Pu₄Bi₃Sb [Pm-3m, no. 221]
functional: BEEF-vdW
energy of formation: -0.55 eV/atom

CaGa4O7 [C2/c]
functional: MS-B86bl
remark: doubtful: it includes the strain energy of another functional's geometry
energy of formation: -2.00 eV/atom

MgIr4 [I4/m]
functional: OFR2
remark: doubtful: it includes the strain energy of another functional's geometry
energy of formation: -0.14 eV/atom

GdInO₃ [P6₃cm, no. 185]
functional: SevenNet-l3i5 (machine-learned potential)
energy of formation: -2.54 eV/atom

Ni10Au2In3Co [Pmmm]
functional: HSE06
remark: doubtful: it includes the strain energy of another functional's geometry
energy of formation: -0.08 eV/atom

Pd₄Te [P-42₁c, no. 114]
functional: PET-OMat-S (machine-learned potential)
energy of formation: -0.19 eV/atom

VPt₄Pd₂ [C2/m, no. 12]
functional: optPBE-vdW
remark: doubtful: it includes the strain energy of another functional's geometry
energy of formation: -0.24 eV/atom

K5LiSb2 [R-3m]
functional: BEEF-vdW
energy of formation: -0.44 eV/atom

In2O3 [C2/m]
functional: PBEsol
energy of formation: -1.60 eV/atom
observed: In2O3 (bixbyite, Ia-3): formation enthalpy -926 kJ/mol

LaNi₄Ga₆ [P-6m2, no. 187]
functional: OFR2
energy of formation: -0.49 eV/atom

SrCa₂Zn₈Ga [R-3m, no. 166]
functional: PET-OMat-S (machine-learned potential)
energy of formation: -0.26 eV/atom

CsLiCdO₂ [P-1, no. 2]
functional: HSE06
energy of formation: -1.30 eV/atom